DFT results

* amorphous 76.5SiO$_{2}$–17.9K$_{2}$O–5.6B$_{2}$O$_{3}$ (mol%): r2SCAN with HSE06's shift (remark: a learned potential made the glass) calculated Tauc band gap 6.45 eV, refractive index (633 nm) 1.476
* amorphous Si69Al24Ca7 oxynitride with 50% N: r2SCAN with HSE06's shift (remark: a learned potential made the glass) calculated Tauc band gap 5.23 eV, refractive index (633 nm) 1.816
* amorphous 58.7Al$_{2}$O$_{3}$–41.3ZrO$_{2}$ (mol%): r2SCAN with HSE06's shift (remark: a learned potential made the glass) calculated Tauc band gap 5.46 eV, refractive index (633 nm) 1.849
* amorphous 66.7SiO$_{2}$–30B$_{2}$O$_{3}$–3.3P$_{2}$O$_{5}$ (mol%): r2SCAN with HSE06's shift (remark: a learned potential made the glass) calculated Tauc band gap 8.16 eV, refractive index (633 nm) 1.459
* amorphous Si$_{0.71}$Al$_{0.29}$O$_{0.742}$N$_{0.742}$: r2SCAN with HSE06's shift (remark: a learned potential made the glass) calculated Tauc band gap 5.25 eV, refractive index (633 nm) 1.808
* amorphous Ti62Bi24Ta14 oxide: r2SCAN with HSE06's shift (remark: a learned potential made the glass) calculated Tauc band gap 3.90 eV, refractive index (633 nm) 2.369
* amorphous Al$_{0.5}$Si$_{0.5}$O$_{1.476}$N$_{0.182}$: r2SCAN with HSE06's shift (remark: a learned potential made the glass) calculated Tauc band gap 5.91 eV, refractive index (633 nm) 1.638
* amorphous Ge30Ga20Sb12Te38: r2SCAN with HSE06's shift (remark: a learned potential made the glass; this method failed a lab check: Tauc gap, between like materials) calculated Tauc band gap 0.636 eV
* amorphous Hf$_{0.55}$Al$_{0.45}$O$_{0.71}$N$_{0.71}$: r2SCAN with HSE06's shift (remark: a learned potential made the glass) calculated Tauc band gap 3.73 eV, refractive index (633 nm) 2.247
* amorphous 37.8B$_{2}$O$_{3}$–42.5ZnO–19.7Al$_{2}$O$_{3}$ (mol%): r2SCAN with HSE06's shift (remark: a learned potential made the glass) calculated Tauc band gap 5.07 eV, refractive index (633 nm) 1.640
* amorphous 50PbO–40BaO–10TeO$_{2}$ (mol%): r2SCAN with HSE06's shift (remark: a learned potential made the glass) calculated Tauc band gap 2.70 eV, refractive index (633 nm) 2.193
* amorphous Si$_{0.79}$B$_{0.21}$O$_{0.517}$N$_{0.919}$: r2SCAN with HSE06's shift (remark: a learned potential made the glass) calculated Tauc band gap 4.81 eV, refractive index (633 nm) 1.831
* amorphous Si$_{0.61}$Mg$_{0.39}$O$_{0.98}$N$_{0.42}$: r2SCAN with HSE06's shift (remark: a learned potential made the glass) calculated Tauc band gap 5.17 eV, refractive index (633 nm) 1.713
* amorphous B$_{0.43}$Al$_{0.33}$Si$_{0.24}$O$_{0.896}$N$_{0.483}$: r2SCAN with HSE06's shift (remark: a learned potential made the glass) calculated Tauc band gap 5.26 eV, refractive index (633 nm) 1.684
* amorphous Ge$_{15}$Te$_{50}$Se$_{35}$: r2SCAN with HSE06's shift (remark: a learned potential made the glass; this method failed a lab check: Tauc gap, between like materials) calculated Tauc band gap 1.00 eV
* amorphous 50ZnO–20WO$_{3}$–19SiO$_{2}$–11GeO$_{2}$ (mol%): r2SCAN with HSE06's shift (remark: a learned potential made the glass) calculated Tauc band gap 4.44 eV, refractive index (633 nm) 1.826
* amorphous 58.7La$_{2}$O$_{3}$–41.3ZrO$_{2}$ (mol%): r2SCAN with HSE06's shift (remark: a learned potential made the glass) calculated Tauc band gap 5.07 eV, refractive index (633 nm) 2.096
* amorphous 57.9SiO$_{2}$–32.8MgO–9.3Al$_{2}$O$_{3}$ (mol%): r2SCAN with HSE06's shift (remark: a learned potential made the glass) calculated Tauc band gap 6.19 eV, refractive index (633 nm) 1.576
* amorphous Si20Te50S30: r2SCAN with HSE06's shift (remark: a learned potential made the glass; this method failed a lab check: Tauc gap, between like materials) calculated Tauc band gap 0.811 eV
* amorphous Si$_{0.64}$B$_{0.36}$O$_{1.463}$N$_{0.238}$: r2SCAN with HSE06's shift (remark: a learned potential made the glass) calculated Tauc band gap 6.29 eV, refractive index (633 nm) 1.516
* amorphous 87.6SiO$_{2}$–12.4Al$_{2}$O$_{3}$ (mol%): r2SCAN with HSE06's shift (remark: a learned potential made the glass) calculated Tauc band gap 6.90 eV, refractive index (633 nm) 1.499
* amorphous Sb$_{45}$Ag$_{5}$Se$_{50}$: r2SCAN with HSE06's shift (remark: a learned potential made the glass; this method failed a lab check: Tauc gap, between like materials) calculated Tauc band gap 0.969 eV
* amorphous 64.2SiO$_{2}$–23.5La$_{2}$O$_{3}$–12.3TiO$_{2}$ (mol%): r2SCAN with HSE06's shift (remark: a learned potential made the glass) calculated Tauc band gap 4.68 eV, refractive index (633 nm) 1.812
* amorphous 36.8La$_{2}$O$_{3}$–52.9ZrO$_{2}$–10.3Sc$_{2}$O$_{3}$ (mol%): r2SCAN with HSE06's shift (remark: a learned potential made the glass) calculated Tauc band gap 5.12 eV, refractive index (633 nm) 2.118